Simulation summary

Bi4Ti3O12 (Cc) was studied in r²SCAN, where its low-frequency dielectric constant equals 95. Experiment gives Bi4Ti3O12 (phase not stated) a static permittivity of 112 (298 K, at 1 kHz).